DFT results

TiP2TeSe5 (space group Cc, monoclinic) | r2SCANh | theoretical bandgap 1.8 eV